Ti_Hf in baddeleyite-type hafnium(IV) oxide (spin magnetic moments of 1 and 0 μB in charge states +1 and 0, respectively) was studied in DD-r²SCAN (remark: the host also self-traps holes; such values missed their lab check), where its vertical excitation energy from the VBM to the defect level, initial charge state +1 equals 2.21 eV.